{"compound": "tetragonal ReBa3N4F", "space_group": "I4/mcm", "method": "r2SCAN with independent particles and HSE06's gap, at 589 nm", "double refraction at 589 nm (if that is longer than the direct-gap wavelength)": 0.116, "real part of the refractive index at 589 nm (provided the direct gap exceeds the photon energy)": 2.43}
{"compound": "rhombohedral BaTiO3", "space_group": "R3m", "method": "r2SCAN with independent particles and HSE06's gap, at 589 nm", "double refraction at 589 nm (if that is longer than the direct-gap wavelength)": 0.085, "real part of the refractive index at 589 nm (provided the direct gap exceeds the photon energy)": 2.28}
{"compound": "K3TaSe4", "space_group": "I-43m", "method": "r2SCAN+rVV10 with independent particles and HSE06's gap, at 589 nm", "double refraction at 589 nm (if that is longer than the direct-gap wavelength)": 0.000, "real part of the refractive index at 589 nm (provided the direct gap exceeds the photon energy)": 2.32}
{"compound": "monoclinic NbSnCl7", "space_group": "Cm", "method": "r2SCAN+rVV10 with independent particles and HSE06's gap, at 589 nm", "double refraction at 589 nm (if that is longer than the direct-gap wavelength)": 3.353, "real part of the refractive index at 589 nm (provided the direct gap exceeds the photon energy)": 3.71}
{"compound": "hexagonal ZnMg2BN3", "space_group": "P-6m2", "method": "r2SCAN+rVV10 with independent particles and HSE06's gap, at 589 nm", "double refraction at 589 nm (if that is longer than the direct-gap wavelength)": 0.144, "real part of the refractive index at 589 nm (provided the direct gap exceeds the photon energy)": 2.22}
{"compound": "trigonal LiNaSi2C4", "space_group": "P3m1", "method": "r2SCAN+rVV10 with independent particles and HSE06's gap, at 589 nm", "double refraction at 589 nm (if that is longer than the direct-gap wavelength)": 0.090, "real part of the refractive index at 589 nm (provided the direct gap exceeds the photon energy)": 2.57}
{"compound": "monoclinic Li2Ge3ON4", "space_group": "Cm", "method": "r2SCAN+rVV10 with independent particles and HSE06's gap, at 589 nm", "double refraction at 589 nm (if that is longer than the direct-gap wavelength)": 0.035, "real part of the refractive index at 589 nm (provided the direct gap exceeds the photon energy)": 2.12}
{"compound": "tetragonal Sn3O2F2", "space_group": "P-42_1c", "method": "r2SCAN with independent particles and HSE06's gap, at 589 nm", "double refraction at 589 nm (if that is longer than the direct-gap wavelength)": 0.043, "real part of the refractive index at 589 nm (provided the direct gap exceeds the photon energy)": 2.02}
{"compound": "R-Nb2O5", "space_group": "C2/m", "method": "r2SCAN with independent particles and HSE06's gap, at 589 nm", "double refraction at 589 nm (if that is longer than the direct-gap wavelength)": 0.202, "real part of the refractive index at 589 nm (provided the direct gap exceeds the photon energy)": 2.18}
{"compound": "orthorhombic MoCsAsO6", "space_group": "Ima2", "method": "r2SCAN with independent particles and HSE06's gap, at 589 nm", "double refraction at 589 nm (if that is longer than the direct-gap wavelength)": 0.116, "real part of the refractive index at 589 nm (provided the direct gap exceeds the photon energy)": 2.29}
{"compound": "MgInF3", "space_group": "Pm-3m", "method": "r2SCAN with independent particles and HSE06's gap, at 589 nm", "double refraction at 589 nm (if that is longer than the direct-gap wavelength)": 0.000, "real part of the refractive index at 589 nm (provided the direct gap exceeds the photon energy)": 1.95}
{"compound": "tetragonal CdSiSe2S", "space_group": "P4_2/mnm", "method": "r2SCAN with independent particles and HSE06's gap, at 589 nm", "double refraction at 589 nm (if that is longer than the direct-gap wavelength)": 0.089, "real part of the refractive index at 589 nm (provided the direct gap exceeds the photon energy)": 2.35}
{"compound": "cubic Ca3AsCl3", "space_group": "Pm-3m", "method": "r2SCAN with independent particles and HSE06's gap, at 589 nm", "double refraction at 589 nm (if that is longer than the direct-gap wavelength)": 0.000, "real part of the refractive index at 589 nm (provided the direct gap exceeds the photon energy)": 2.16}
{"compound": "tetragonal AgYS2", "space_group": "I4_1md", "method": "r2SCAN with independent particles and HSE06's gap, at 589 nm", "double refraction at 589 nm (if that is longer than the direct-gap wavelength)": 0.119, "real part of the refractive index at 589 nm (provided the direct gap exceeds the photon energy)": 2.72}
{"compound": "rhombohedral Ba3Ge2O4Te3", "space_group": "R3m", "method": "r2SCAN with independent particles and HSE06's gap, at 589 nm", "double refraction at 589 nm (if that is longer than the direct-gap wavelength)": 0.365, "real part of the refractive index at 589 nm (provided the direct gap exceeds the photon energy)": 2.32}
{"compound": "orthorhombic ZnCsPO4", "space_group": "Pnma", "method": "r2SCAN+rVV10 with independent particles and HSE06's gap, at 589 nm", "double refraction at 589 nm (if that is longer than the direct-gap wavelength)": 0.013, "real part of the refractive index at 589 nm (provided the direct gap exceeds the photon energy)": 1.63}
{"compound": "orthorhombic SnSO4", "space_group": "Pnma", "method": "r2SCAN+rVV10 with independent particles and HSE06's gap, at 589 nm", "double refraction at 589 nm (if that is longer than the direct-gap wavelength)": 0.038, "real part of the refractive index at 589 nm (provided the direct gap exceeds the photon energy)": 1.89}
{"compound": "tetragonal TcLiO2F4", "space_group": "P-42_1m", "method": "r2SCAN+rVV10 with independent particles and HSE06's gap, at 589 nm", "double refraction at 589 nm (if that is longer than the direct-gap wavelength)": 0.036, "real part of the refractive index at 589 nm (provided the direct gap exceeds the photon energy)": 1.98}
{"compound": "α-Ga2O3", "method": "r2SCAN with independent particles and HSE06's gap, at 589 nm", "double refraction at 589 nm (if that is longer than the direct-gap wavelength)": 0.028, "real part of the refractive index at 589 nm (provided the direct gap exceeds the photon energy)": 1.94}
{"compound": "Rb2Hg3S4", "space_group": "Ibam", "method": "r2SCAN+rVV10 with independent particles and HSE06's gap, at 589 nm", "double refraction at 589 nm (if that is longer than the direct-gap wavelength)": 0.158, "real part of the refractive index at 589 nm (provided the direct gap exceeds the photon energy)": 2.42}
{"compound": "tetragonal TiSrCl6", "space_group": "P4_2/m", "method": "r2SCAN+rVV10 with independent particles and HSE06's gap, at 589 nm", "double refraction at 589 nm (if that is longer than the direct-gap wavelength)": 0.041, "real part of the refractive index at 589 nm (provided the direct gap exceeds the photon energy)": 2.01}
{"compound": "Ba2HfTiO6", "space_group": "Fm-3m", "method": "r2SCAN with independent particles and HSE06's gap, at 589 nm", "double refraction at 589 nm (if that is longer than the direct-gap wavelength)": 0.000, "real part of the refractive index at 589 nm (provided the direct gap exceeds the photon energy)": 2.20}
{"compound": "Hg2Mo2O7", "space_group": "P-1", "method": "r2SCAN with independent particles and HSE06's gap, at 589 nm", "double refraction at 589 nm (if that is longer than the direct-gap wavelength)": 0.359, "real part of the refractive index at 589 nm (provided the direct gap exceeds the photon energy)": 2.31}
{"compound": "CsBr4Cl", "space_group": "P21/m", "method": "r2SCAN+rVV10 with independent particles and HSE06's gap, at 589 nm", "double refraction at 589 nm (if that is longer than the direct-gap wavelength)": 0.860, "real part of the refractive index at 589 nm (provided the direct gap exceeds the photon energy)": 2.21}
{"compound": "monoclinic SbOCl", "space_group": "P2_1/c", "method": "r2SCAN with independent particles and HSE06's gap, at 589 nm", "double refraction at 589 nm (if that is longer than the direct-gap wavelength)": 0.081, "real part of the refractive index at 589 nm (provided the direct gap exceeds the photon energy)": 2.09}
{"compound": "orthorhombic ZnCaK4Te4", "space_group": "I222", "method": "r2SCAN with independent particles and HSE06's gap, at 589 nm", "double refraction at 589 nm (if that is longer than the direct-gap wavelength)": 0.081, "real part of the refractive index at 589 nm (provided the direct gap exceeds the photon energy)": 2.25}
{"compound": "tetragonal Al3CaLiN4", "space_group": "I4_1/a", "method": "r2SCAN with independent particles and HSE06's gap, at 589 nm", "double refraction at 589 nm (if that is longer than the direct-gap wavelength)": 0.054, "real part of the refractive index at 589 nm (provided the direct gap exceeds the photon energy)": 2.13}
{"compound": "Cs3TaSe4", "space_group": "Pnma", "method": "r2SCAN+rVV10 with independent particles and HSE06's gap, at 589 nm", "double refraction at 589 nm (if that is longer than the direct-gap wavelength)": 0.018, "real part of the refractive index at 589 nm (provided the direct gap exceeds the photon energy)": 2.21}
{"compound": "tetragonal GaSbO4", "space_group": "I4_1md", "method": "r2SCAN+rVV10 with independent particles and HSE06's gap, at 589 nm", "double refraction at 589 nm (if that is longer than the direct-gap wavelength)": 0.084, "real part of the refractive index at 589 nm (provided the direct gap exceeds the photon energy)": 1.97}
{"compound": "Rb6(TeO3)TeF2", "space_group": "Cm", "method": "r2SCAN with independent particles and HSE06's gap, at 589 nm", "double refraction at 589 nm (if that is longer than the direct-gap wavelength)": 0.058, "real part of the refractive index at 589 nm (provided the direct gap exceeds the photon energy)": 1.85}
{"compound": "monoclinic Sn2OF2", "space_group": "C2/m", "method": "r2SCAN+rVV10 with independent particles and HSE06's gap, at 589 nm", "double refraction at 589 nm (if that is longer than the direct-gap wavelength)": 0.260, "real part of the refractive index at 589 nm (provided the direct gap exceeds the photon energy)": 2.24}
{"compound": "monoclinic Cd3Se3O10", "space_group": "P2_1", "method": "r2SCAN with independent particles and HSE06's gap, at 589 nm", "double refraction at 589 nm (if that is longer than the direct-gap wavelength)": 0.088, "real part of the refractive index at 589 nm (provided the direct gap exceeds the photon energy)": 1.90}